Calculated properties

Pd3Ag2Hg2 (C2/c) / GGA-PBEsol (remark: doubtful: the cell and its end members may not have kept one structure) / alloy formation enthalpy from the Immm parent compounds Pd3Ag4 and Pd3Hg4: -38.22 meV per atom